Relaxed structures from a DFT study of these cases:
- the reaction Al(dmae)* + F* + Hdmae(g) → Al(dmae)2* + HF(g) (dmae = 2-dimethylaminoethoxide) at the added Al atom (originally bonded to 5 F) on α-AlF3(01-12) with one added AlF3 unit
- the reaction Al(dmae)2* + F* → AlF(dmae)2(g) (dmae = 2-dimethylaminoethoxide) at the added Al atom (originally bonded to 5 F) on α-AlF3(01-12) with one added AlF3 unit
- the reaction Al* + 3 F* → AlF3(g) at the added Al atom (originally bonded to 5 F) on α-AlF3(01-12) with one added AlF3 unit
- the reaction Al* + 3 F* + 2 Hdmae(g) → AlF(dmae)2(g) + 2 HF(g) (dmae = 2-dimethylaminoethoxide) at the added Al atom (originally bonded to 5 F) on α-AlF3(01-12) with one added AlF3 unit
- the etch reaction AlF3(s) + 2 Hdmae(g) → AlF(dmae)2(g) + 2 HF(g) (dmae = 2-dimethylaminoethoxide) of bulk AlF3 (R-3c)
- the added Al atom (originally bonded to 5 F) carrying 1 dmae (the surface has 1 F fewer; dmae = 2-dimethylaminoethoxide) on α-AlF3(01-12) with one added AlF3 unit
- the added Al atom (originally bonded to 5 F) carrying 2 dmae (the surface has 2 F fewer; dmae = 2-dimethylaminoethoxide) on α-AlF3(01-12) with one added AlF3 unit

They can include metastable forms and reference structures, such as a clean host or a free molecule. Learned potentials proposed many of the starting structures, and made any amorphous part.

A slab (Al49C8F145H20N2O2), relaxed in r2SCAN+rVV10 with the first 56 atoms held:
226
Lattice="13.872 0 0 0.5614 13.8607 0 0 0 32.5" pbc="T T F"
F 6.68 0.451 6
F 13.616 0.451 6.001
F 3.353 3.916 6
F 10.285 3.914 6.001
F 6.958 7.379 6.001
F 13.898 7.383 6
F 3.633 10.847 6
F 10.57 10.849 6.001
F 1.965 0.369 7.363
F 8.901 0.369 7.363
F 3.991 1.794 7.396
F 10.927 1.794 7.397
F 5.574 3.834 7.363
F 12.509 3.834 7.362
F 0.663 5.26 7.395
F 7.6 5.259 7.396
F 2.246 7.3 7.363
F 9.181 7.299 7.362
F 4.272 8.725 7.396
F 11.207 8.725 7.395
F 5.854 10.765 7.363
F 12.791 10.765 7.363
F 0.944 12.19 7.396
F 7.88 12.19 7.396
Al 0.153 0.141 7.579
Al 7.089 0.141 7.579
Al 3.762 3.606 7.579
Al 10.697 3.606 7.58
Al 0.434 7.072 7.579
Al 7.37 7.071 7.579
Al 4.042 10.536 7.579
Al 10.978 10.537 7.579
Al 3.605 0.18 7.966
Al 10.541 0.18 7.967
Al 0.277 3.646 7.966
Al 7.214 3.645 7.967
Al 3.886 7.111 7.966
Al 10.822 7.111 7.965
Al 0.559 10.576 7.966
Al 7.494 10.576 7.966
F 6.93 1.913 8.076
F 13.866 1.913 8.076
F 2.002 3.298 8.083
F 8.938 3.297 8.086
F 3.603 5.378 8.076
F 10.539 5.378 8.075
F 5.611 6.763 8.085
F 12.546 6.763 8.082
F 7.211 8.843 8.075
F 14.147 8.843 8.077
F 2.283 10.227 8.084
F 9.219 10.228 8.083
F 3.883 12.308 8.076
F 10.819 12.308 8.077
F 5.891 13.693 8.084
F 12.827 13.693 8.084
F 4.123 3.344 9.443
F 11.06 3.341 9.415
F 7.756 6.803 9.403
F 4.426 10.25 9.41
F 11.351 10.278 9.435
F 1.07 13.755 9.442
F 0.777 6.853 9.471
F 8.01 13.765 9.481
F 3.321 0.634 9.6
F 10.263 0.6 9.626
F 6.906 4.049 9.616
F 13.819 4.066 9.592
F 3.557 7.533 9.607
F 10.533 7.553 9.614
F 14.112 10.937 9.627
F 7.184 11.002 9.617
F 5.725 7.531 10.84
F 4.575 12.393 10.812
F 2.117 4.054 10.912
F 9.064 4.083 10.888
F 4.282 5.47 10.879
F 11.199 5.492 10.88
F 7.885 8.959 10.873
F 2.405 10.971 10.871
F 9.345 11.007 10.899
F 11.52 12.414 10.916
F 5.49 0.618 10.965
F 12.4 0.611 10.968
F 0.661 2.006 10.953
F 7.621 2.007 10.986
F 12.674 7.57 11.003
F 0.95 8.928 11.025
Al 10.803 3.744 11.128
Al 7.474 7.214 11.101
Al 4.16 10.664 11.118
Al 0.285 0.252 11.196
Al 3.878 3.733 11.184
Al 11.097 10.682 11.153
Al 3.759 0.265 11.299
Al 7.23 0.27 11.269
Al 7.343 3.749 11.343
Al 0.382 3.754 11.288
Al 0.553 7.196 11.258
Al 4.013 7.198 11.327
Al 10.946 7.225 11.344
Al 10.685 0.286 11.377
Al 0.692 10.663 11.375
Al 7.628 10.683 11.356
F 3.487 2.019 11.623
F 10.403 2.051 11.624
F 5.606 3.409 11.609
F 12.504 3.4 11.552
F 7.084 5.519 11.584
F 13.972 5.504 11.55
F 2.283 6.839 11.604
F 9.187 6.893 11.583
F 3.772 8.966 11.598
F 10.679 8.988 11.627
F 5.876 10.342 11.618
F 12.803 10.343 11.647
F 7.365 12.423 11.644
F 14.304 12.405 11.575
F 2.582 13.768 11.552
F 9.518 13.774 11.613
F 7.158 7.685 12.819
F 3.639 4.197 12.916
F 10.585 4.208 12.899
F 3.842 11.146 12.852
F 10.782 11.156 12.904
F 0.057 0.531 12.951
F 7.771 3.542 13.048
F 0.613 3.639 13.008
F 4.375 6.94 13.05
F 4.728 13.739 12.977
F 10.995 0.035 13.132
F 7.078 0.592 13.077
F 11.265 6.935 13.064
F 0.387 7.472 13.069
F 8.017 10.448 13.101
F 1.084 10.477 13.112
F 2.193 0.667 14.222
F 4.382 2.081 14.237
F 7.961 5.628 14.338
F 4.554 9.061 14.311
F 5.715 4.201 14.396
Al 7.575 7.333 14.446
F 9.304 7.646 14.394
F 11.471 9.095 14.425
F 11.184 2.167 14.467
Al 4.247 10.787 14.488
Al 11.186 10.83 14.546
F 5.986 11.053 14.454
F 12.933 11.07 14.5
F 2.262 3.182 14.64
Al 3.999 3.813 14.634
Al 10.871 3.892 14.564
F 1.325 12.514 14.616
Al 0.46 0.406 14.714
Al 3.893 0.372 14.693
F 13.825 2.113 14.724
F 0.934 5.487 14.653
F 2.407 7.556 14.662
F 9.08 0.663 14.765
Al 0.542 3.763 14.8
Al 7.453 3.933 14.829
F 12.613 4.173 14.849
F 8.161 12.509 14.754
Al 7.314 0.432 14.928
Al 0.66 7.255 14.892
Al 4.195 7.306 14.867
Al 11.033 7.354 14.858
Al 7.745 10.744 14.941
Al 0.841 10.783 14.946
F 5.591 0.002 15.014
Al 10.883 0.389 14.968
F 7.059 2.194 14.994
F 5.979 6.899 14.979
F 12.775 6.983 15.009
F 7.383 8.946 15.049
F 9.25 3.545 15.119
F 3.751 5.536 15.08
F 10.661 5.555 15.12
F 0.46 9.009 15.085
F 2.659 10.418 15.134
F 9.561 10.457 15.146
F 4.081 12.453 15.096
F 13.204 13.857 15.075
F 11.045 12.452 15.211
F 1.105 0.911 16.377
O 3.614 0.9 16.41
F 3.76 3.416 16.398
F 7.207 4.386 16.432
F 10.788 7.723 16.48
F 4.238 7.831 16.462
F 10.868 0.79 16.604
O 1.025 3.616 16.564
F 7.366 10.834 16.573
F 0.581 11.056 16.583
H 12.841 5.556 16.701
Al 2.348 2.233 16.837
H 5.712 2.199 17.035
N 0.623 6.848 17.012
N 7.15 0.65 17.067
H 9.158 1.317 17.247
H 7.936 2.626 17.209
H 2.522 5.916 17.204
H 5.29 13.231 17.237
H 12.803 8.112 17.288
C 4.537 0.427 17.427
C 13.659 5.646 17.409
H 0.505 8.937 17.423
C 5.835 1.239 17.534
H 2.504 7.653 17.499
C 8.168 1.628 17.561
C 1.954 6.731 17.648
C 13.827 8.028 17.648
H 7.241 12.5 17.579
H 8.955 12.883 17.55
C 0.445 4.3 17.686
C 7.969 13.262 17.819
H 13.521 3.672 18.103
H 4.007 0.504 18.374
H 13.197 5.897 18.37
F 2.398 2.246 18.495
H 1.214 4.386 18.452
H 5.991 1.462 18.595
H 8.133 1.636 18.655
H 1.838 6.553 18.721
H 13.811 7.88 18.732
H 7.955 13.476 18.893
